First-principles data

Lu5HfN6 in C2/m
functional: r²SCAN
mean distance d_avg of the 6 nearest atoms from the Lu site: 2.364 Å